Calculated properties

Bi$_2$Pd$_3$RhO$_8$ in P-1 by r2SCAN -> density of states at the Fermi level with spin-orbit coupling 0.28 per eV per atom